First-principles data

1. Ga2Te2BrI (Cm, No. 8): optPBE-vdW incompressibility 13 GPa
2. NiCuSn4 (P4/mmm): HSE incompressibility 79 GPa
3. InGeO3 (P-31m, No. 162): PBE0-1/3 incompressibility 125 GPa
4. Ba2SnGeO6 (P2_1, No. 4): GGA-PBEsol incompressibility 59 GPa
5. HgGa2S2Se2 (C2, No. 5): GGA-PBEsol incompressibility 39 GPa
6. La2ScInO (P4/mmm, No. 123): MACE-MPA-0 (machine-learned potential) incompressibility 71 GPa
7. Co3Ag2Ni3 (P3m1, No. 156): PET-OMat-S (machine-learned potential) incompressibility 156 GPa
8. Ga4Al3Sb4As3 (R3m): MACE-MPA-0 (machine-learned potential) incompressibility 55 GPa
9. La2Zn2AsSbO2 (P4mm, No. 99): LDA incompressibility 77 GPa
10. NbWIrCu (Pmm2, No. 25): GGA-PBEsol incompressibility 269 GPa
11. SrMgAg2Si2 (P-3m1, No. 164): PET-OMAD-S (machine-learned potential) incompressibility 64 GPa
12. InCoCu2Sn8 (I4/mmm, No. 139): MACE-MPA-0 (machine-learned potential) incompressibility 59 GPa